First-principles data

With DFT-PBEsol, we obtain for SrCr₂C₂ in I4/mmm (+1% biaxial strain in the (001) plane) a net moment of 0.0 μB per atom.